Within DFT-PBEsol, layered hexagonal (held flat) ZnO with uncompensated vacancies on 4.17% of the O sites (stress-free, Zn48O46 cell) (remark: not checked against measurements) is found to have a unit-cell parameter a of 3.384 Å and a lattice parameter c of 4.506 Å. Measurements on IrSn (P63/mmc) find a = 3.988, c = 5.567 Å (NiAs type). NiAs-type IrSn (P6_3/mmc) was studied in RPBE, where its a-axis lattice constant equals 4.0596 Å and its c equals 5.6848 Å. a random fcc Au0.917In0.083 solid solution was studied in DFT-r2SCAN, where its a-axis lattice parameter equals 4.146 Å, its average bond length between gold atoms equals 2.931 Å, its Au-In bond length (average) equals 2.932 Å and its average bond length between indium atoms equals 3.094 Å. layered hexagonal (held flat) GaN with Sc on 8.33% of the cation sites (clamped to the wurtzite phase's (0001) plane at +1% biaxial strain, one quasi-random Ga44Sc4N48 cell) was studied in DFT (LDA) (remark: not checked against measurements), where its unit-cell parameter a equals 3.212 Å and its lattice parameter c equals 4.866 Å.